We ran PET-OMAD-S (machine-learned potential) on a Br-for-Te substitution in rocksalt indium(II) telluride (1 in 16) and found that its ΔE_sub is -0.46 eV.